Computed values

CsTaP2 (space group I-42d); r²SCAN; volume per atom 35.1 Å3/atom
tetragonal BiCdBaP (space group P4/nmm); r²SCAN+rVV10, for the best-conducting or the mean polarisation; ħω_p of the lowest plasmon (most conductive polarisation or polarisation average) 12.00 eV